First-principles data

La5CuTi2O7S5(101) (space group Pnma, #62) (Cu termination above O, from the bulk band edges) was studied in HSE06, where its electron affinity equals 2.62 eV.
BaGe2F6(11-1) (space group C2/c, #15) (F termination above F (out of GeF), Ge (out of GeF) and F, from the bulk band edges) was studied in HSE06, where its electron affinity equals 1.44 eV.
NaLaNiWO6(100) (space group P21/m, #11) (2 O termination above O and LaNiW, from the bulk band edges) was studied in r2SCAN+U, where its electron affinity equals 3.04 eV.
The (101) surface of stannite Cu2HgSiTe4 (space group I-42m) (ending in half a plane of Hg over Te, from the bulk band edges) was studied in r2SCAN+rVV10, where its electron affinity equals 4.26 eV.
Within HSE06, Ag2MgGeS4(120) (space group Pmn21, #31) (AgS termination above Mg, S and S, from the bulk band edges) is found to have an electron affinity of 3.95 eV.
Sr3Ge2B6O16(010) (space group P-1, #2) (Sr termination above O, from the bulk band edges) was studied in r2SCAN, where its electron affinity equals 0.56 eV.
Within HSE06, the (10-10) surface of MgSiTeO6 (space group P-31c) (ending in SiO2 (out of SiTeO2) over 2 O, Te (out of SiTeO2) and 2 O, from the bulk band edges) is found to have an electron affinity of 2.20 eV.
Tl6SCl4(001) (space group P4/mnc, #128) (a half-occupied layer of Cl termination above Tl, from the bulk band edges) was studied in r2SCAN+rVV10, where its electron affinity equals 3.56 eV.
Within r2SCAN+rVV10, KAlH4P4O14(010) (space group P-1, #2) (a half-occupied layer of KH2 termination above O, from the bulk band edges) is found to have an electron affinity of 0.07 eV.
Within r2SCAN+rVV10, C10H12FeN6O2PdS4(110) (space group P-1, #2) (H termination above C, H, HN, C, a half-occupied layer of H, C, H, C, HN and C, from the bulk band edges) is found to have an electron affinity of 3.62 eV.
Ta2Co2AlSb(101) (space group I-42d, #122) (TaSb termination above Co and TaAl, from the bulk band edges) was studied in HSE06, where its electron affinity equals 3.43 eV.
Within HSE06, the (110) surface of AsSe2 (space group C2/m) (ending in As over AsSe, from the bulk band edges) is found to have an electron affinity of 4.01 eV.